Simulation summary

DFT-PBEsol gives the Cu(111) surface (6.2 Å thick film) a mean distance to the closest neighbouring atom of 2.499 Å, a film thickness t from the outermost nuclear positions of 4.061 Å and a shortest interatomic distance of 2.499 Å.
DFT-PBE gives the In2 Ni3 Sb2(001) surface (#12) (10.3 Å thick film) a mean distance to the closest neighbouring atom of 2.571 Å, a film thickness t from the outermost nuclear positions of 8.520 Å and a shortest interatomic distance of 2.504 Å.
DFT-PBEsol gives the FeB-type TiSi(001) surface (14.9 Å thick film) a mean distance to the closest neighbouring atom of 2.453 Å, a film thickness t from the outermost nuclear positions of 14.07 Å and a shortest interatomic distance of 2.368 Å.
DFT-PBEsol gives the orthorhombic Ag₂Se(100) surface (9.0 Å thick film) a mean distance to the closest neighbouring atom of 2.545 Å, a film thickness t from the outermost nuclear positions of 8.843 Å and a shortest interatomic distance of 2.471 Å.
DFT-PBEsol gives the As1 Ga1 In1 Sb1(112̄0) surface (#160) (4.3 Å thick film) a mean distance to the closest neighbouring atom of 2.519 Å, a film thickness t from the outermost nuclear positions of 2.807 Å and a shortest interatomic distance of 2.443 Å.
DFT-PBE gives the N2 Nb1 Ta1(112̄0) surface (#187) (4.4 Å thick film) a mean distance to the closest neighbouring atom of 2.105 Å, a film thickness t from the outermost nuclear positions of 2.787 Å and a shortest interatomic distance of 2.045 Å.
DFT-PBE predicts that the (110) surface of MnSb4 (C2/m) (3.9 Å film) has a mean distance to the closest neighbouring atom of 2.673 Å, a film thickness t from the outermost nuclear positions of 3.615 Å and a shortest interatomic distance of 2.665 Å.
DFT-PBEsol predicts that the Co1 P1 W1(010) surface (#62) (7.4 Å thick film) has a mean distance to the closest neighbouring atom of 2.275 Å, a film thickness t from the outermost nuclear positions of 5.772 Å and a shortest interatomic distance of 2.185 Å.
DFT-PBEsol predicts that the C1 Mn1 V1(100) surface (#119) (7.9 Å thick film) (remark: doubtful) has a mean distance to the closest neighbouring atom of 1.915 Å, a film thickness t from the outermost nuclear positions of 6.329 Å and a shortest interatomic distance of 1.826 Å.
DFT-PBEsol predicts that the Co1 I1 Ni1 Sb1(112̄0) surface (#156) (7.8 Å thick film) has a mean distance to the closest neighbouring atom of 2.477 Å, a film thickness t from the outermost nuclear positions of 6.286 Å and a shortest interatomic distance of 2.415 Å.
DFT-PBEsol gives the Be1 Mg1 O2(112̄0) surface (#156) (7.5 Å thick film) a mean distance to the closest neighbouring atom of 1.675 Å, a film thickness t from the outermost nuclear positions of 6.289 Å and a shortest interatomic distance of 1.538 Å.
DFT-PBEsol gives the Ge2 N2 O1(010) surface (#36) (5.8 Å thick film) a mean distance to the closest neighbouring atom of 1.760 Å, a film thickness t from the outermost nuclear positions of 4.329 Å and a shortest interatomic distance of 1.726 Å.
DFT-PBE predicts that a (010) slab of ferroselite (FeSe₂) (8.7 Å thick film) (remark: doubtful) has a mean distance to the closest neighbouring atom of 2.314 Å, a film thickness t from the outermost nuclear positions of 7.428 Å and a shortest interatomic distance of 2.249 Å.
DFT-PBEsol gives a film with its surfaces parallel to the (110) planes of Ni1 Pt1 Si2 (thickness ≈ 9 Å, Co substituted for the outermost Ni) a mean distance to the closest neighbouring atom of 2.320 Å, a distance between the outermost atomic planes of 7.098 Å and a minimum distance d_min from a substitution site to any atom in the rest of the slab of 2.217 Å.
DFT-PBEsol predicts that a (010) film of Ta2O5 (about 13 Å thick, with S for the outermost O) has a mean distance to the closest neighbouring atom of 2.026 Å, a distance between the outermost atomic planes of 12.94 Å and a minimum distance d_min from a substitution site to any atom in the rest of the slab of 2.232 Å.
DFT-r2SCAN gives the (0001) surface of C40 NbSi2 (P6422) (4.4 Å film) a mean distance to the closest neighbouring atom of 2.568 Å, a film thickness t from the outermost nuclear positions of 2.289 Å and a shortest interatomic distance of 2.565 Å.
DFT-PBEsol gives the As3 Ga1 In2(112̄0) surface (#156) (6.3 Å thick film) a mean distance to the closest neighbouring atom of 2.541 Å, a film thickness t from the outermost nuclear positions of 4.848 Å and a shortest interatomic distance of 2.437 Å.
DFT-r2SCAN predicts that the Au(111) surface (7.1 Å thick film) has a mean distance to the closest neighbouring atom of 2.918 Å, a film thickness t from the outermost nuclear positions of 4.805 Å and a shortest interatomic distance of 2.918 Å.
rVV10 predicts that a nanosheet of Bi2 Ge1 Te4 (#160) (N = 2 layers) has a mean distance to the closest neighbouring atom of 3.070 Å, a distance between the outermost atomic planes of 25.69 Å and a mean interlayer spacing ⟨d⟩ of 14.26 Å.
DFT-PBEsol predicts that a film with its surfaces parallel to the (101̄0) planes of Cd1 Se1 (thickness ≈ 15 Å, S substituted for the outermost Se) has a mean distance to the closest neighbouring atom of 2.561 Å, a distance between the outermost atomic planes of 12.49 Å and a minimum distance d_min from a substitution site to any atom in the rest of the slab of 2.415 Å.
DFT-PBE predicts that the (010) surface of ZrTiO4 (Pc) (5.0 Å film) has a mean distance to the closest neighbouring atom of 1.919 Å, a film thickness t from the outermost nuclear positions of 4.201 Å and a shortest interatomic distance of 1.836 Å.
PBE+D3(BJ) predicts that a nanosheet of Hf1 Se4 Ti1 (#12) (N = 3 layers) has a mean distance to the closest neighbouring atom of 2.583 Å, a distance between the outermost atomic planes of 15.22 Å and a mean interlayer spacing ⟨d⟩ of 6.008 Å.
DFT-PBE gives the Pd1 Pt1 Si2(010) surface (#26) (12.2 Å thick film) a mean distance to the closest neighbouring atom of 2.417 Å, a film thickness t from the outermost nuclear positions of 10.93 Å and a shortest interatomic distance of 2.384 Å.
DFT-PBE gives the Hf2 O8 Ti1 Zr1(010) surface (#35) (3.4 Å thick film) a mean distance to the closest neighbouring atom of 1.992 Å, a film thickness t from the outermost nuclear positions of 2.527 Å and a shortest interatomic distance of 1.887 Å.
DFT-PBE predicts that a (111) slab of atokite (Pd₃Sn) (9.3 Å thick film) has a mean distance to the closest neighbouring atom of 2.818 Å, a film thickness t from the outermost nuclear positions of 6.982 Å and a shortest interatomic distance of 2.801 Å.
DFT-PBEsol predicts that the As1 B2 Sb1(112̄0) surface (#160) (7.1 Å thick film) has a mean distance to the closest neighbouring atom of 2.086 Å, a film thickness t from the outermost nuclear positions of 6.052 Å and a shortest interatomic distance of 2.024 Å.
DFT (LDA) predicts that the Al1 O3 Y1(112̄0) surface (#156) (9.9 Å thick film) has a mean distance to the closest neighbouring atom of 1.849 Å, a film thickness t from the outermost nuclear positions of 9.335 Å and a shortest interatomic distance of 1.703 Å.
DFT-PBEsol predicts that the t-HfO₂(100) surface (8.9 Å thick film) has a mean distance to the closest neighbouring atom of 2.058 Å, a film thickness t from the outermost nuclear positions of 7.280 Å and a shortest interatomic distance of 2.012 Å.
PBE+D3(BJ) gives a nanosheet of S3 Se5 Sn4 (#8) (N = 2 layers) a mean distance to the closest neighbouring atom of 2.650 Å, a distance between the outermost atomic planes of 9.202 Å and a mean interlayer spacing ⟨d⟩ of 5.966 Å.
DFT-PBE gives the (10-10) surface of dhcp K (P63/mmc) (8.2 Å film) a mean distance to the closest neighbouring atom of 4.614 Å, a film thickness t from the outermost nuclear positions of 6.319 Å and a shortest interatomic distance of 4.613 Å.
PBE+D3(BJ) gives a nanosheet of Br2 Ti1 Zr1 (#156) (N = 3 layers) a mean distance to the closest neighbouring atom of 2.685 Å, a distance between the outermost atomic planes of 24.70 Å and a mean interlayer spacing ⟨d⟩ of 9.318 Å.
DFT-r2SCAN gives the As1 Ga1 In2 P2(010) surface (#9) (12.3 Å thick film) a mean distance to the closest neighbouring atom of 2.434 Å, a film thickness t from the outermost nuclear positions of 10.86 Å and a shortest interatomic distance of 2.318 Å.